Computed values

Task: estimate the GGA-PBEsol result for CoNiCu in P4/nmm.
Answer: cell volume per atom 11 Å^3/atom

Task: estimate the GGA-PBEsol result for Hf6MoCo5 in Immm.
Answer: cell volume per atom 15 Å^3/atom